First-principles data

Formula & Case & Functional & Harmonic wavenumber [cm-1] \\
\hline
H/Si(110) (H-capped everywhere but the reacting site) & band of the symmetric Si-H stretch of SiH3 bonded to Si (one mode per cell) at the reacting site before the step SiH3* → SiH* + H2(g) (at two bonded surface atoms (Si-SiH3 and Si-H)), 1.3 nm² cell & rev-vdW-DF2 & 2120 \\